DFT results

hydrogenated amorphous silicon carbonitride (a-SiCN:H, 39 at.% H, Si36N22C28H54 cell), reaction Si-N + HBr → Si-Br + H-N of one molecule with one Si-N bond, at one 1.77 Å bond picked for a low transition state, with the attacked Si bonded to 1 H, 1 N and 2 C, and the leaving N to 1 H and 2 Si at angles of 114° and 121° to the bond, at the transition state by r²SCAN+rVV10 (remark: the glass is a bond-switching model; the highest of 2 saddles) => imaginary wavenumber with the rest of the glass held still 69 cm-1, distance from the attacked Si to the leaving N 1.81 Å, distance from the attacked Si to the molecule's Br 3.42 Å, distance from the molecule's Br to the transferred H 1.54 Å, distance from the leaving N to the transferred H 1.75 Å
organosilicate glass (SiCOH) with one methyl group to three Si (modelled as Si30C10O55H30), reaction Si-CH3 + HF → Si-F + CH4 of one molecule with one Si-CH3 bond, at one 1.83 Å bond picked as typical, with the attacked Si bonded to 3 O and 1 C, and the leaving C to 3 H and 1 Si at angles of 110°, 110° and 112° to the bond, at the transition state by r²SCAN+rVV10 (remark: the glass is a bond-switching model) => imaginary wavenumber with the rest of the glass held still 707 cm-1, distance from the attacked Si to the leaving C 2.07 Å, distance from the attacked Si to the molecule's F 1.96 Å, distance from the molecule's F to the transferred H 1.23 Å, distance from the leaving C to the transferred H 1.30 Å
hydrogenated amorphous silicon carbide (SiC:H) with 42% H (modelled as Si40C44H60), reaction Si-Si + HCl → Si-Cl + H-Si of one molecule with one Si-Si bond, at one 2.28 Å bond picked for a low transition state, with the attacked Si bonded to 2 C and 2 Si, and the leaving Si to 3 C and 1 Si at angles of 103°, 112° and 117° to the bond, at the transition state by r²SCAN+rVV10 (remark: the glass is a bond-switching model; other bonds change too) => imaginary wavenumber with the rest of the glass held still 737 cm-1, distance from the attacked Si to the leaving Si 2.48 Å, distance from the attacked Si to the molecule's Cl 2.97 Å, distance from the molecule's Cl to the transferred H 1.76 Å, distance from the leaving Si to the transferred H 1.86 Å
amorphous SiO2, reaction Si-O + CH3OH → Si-OCH3 + H-O of one molecule with one Si-O bond, at one 1.62 Å bond picked for a low product, with the attacked Si bonded to 4 O, and the leaving O to 2 Si at an angle of 143° to the bond, at the transition state by r²SCAN+rVV10 (remark: a learned potential made the glass) => imaginary wavenumber with the rest of the glass held still 614 cm-1, distance from the attacked Si to the leaving O 2.09 Å, distance from the attacked Si to the molecule's O 1.76 Å, distance from the molecule's O to the transferred H 1.13 Å, distance from the leaving O to the transferred H 1.30 Å
hydrogenated amorphous silicon carbonitride (a-SiCN:H, 21 at.% H, Si46N32C26H28 cell), reaction Si-N + HF → Si-F + H-N of one molecule with one Si-N bond, at one 1.81 Å bond picked for a low transition state, with the attacked Si bonded to 2 N and 2 C, and the leaving N to 3 Si at angles of 95° and 130° to the bond, at the transition state by r²SCAN+rVV10 (remark: the glass is a bond-switching model; the highest of 2 saddles) => imaginary wavenumber with the rest of the glass held still 95 cm-1, distance from the attacked Si to the leaving N 1.98 Å, distance from the attacked Si to the molecule's F 2.55 Å, distance from the molecule's F to the transferred H 1.60 Å, distance from the leaving N to the transferred H 1.05 Å
porous organosilicate glass (SiCOH) with two methyl groups to three Si (modelled as Si27C18O45H54), reaction Si-O + HF → Si-F + H-O of one molecule with one Si-O bond, at one 1.64 Å bond picked for a low transition state, with the attacked Si bonded to 3 O and 1 C, and the leaving O to 2 Si at an angle of 128° to the bond, at the transition state by r²SCAN+rVV10 (remark: the glass is a bond-switching model) => imaginary wavenumber with the rest of the glass held still 279 cm-1, distance from the attacked Si to the leaving O 1.80 Å, distance from the attacked Si to the molecule's F 2.00 Å, distance from the molecule's F to the transferred H 1.34 Å, distance from the leaving O to the transferred H 1.07 Å
amorphous SiBCN network in which 8% of the atoms are hydrogen (simulation cell Si28B24N54C8H10), reaction B-C + H2 → B-H + H-C of one molecule with one B-C bond, at one 1.57 Å bond picked as typical, with the attacked B bonded to 2 N and 1 C, and the leaving C to 2 B and 2 Si at angles of 108°, 113° and 114° to the bond, at the transition state by r²SCAN+rVV10 (remark: the glass is a bond-switching model; other bonds change too) => imaginary wavenumber with the rest of the glass held still 1123 cm-1, distance from the attacked B to the leaving C 1.96 Å, distance from the attacked B to the molecule's attacking H 1.29 Å, distance from the molecule's attacking H to the transferred H 1.05 Å, distance from the leaving C to the transferred H 1.46 Å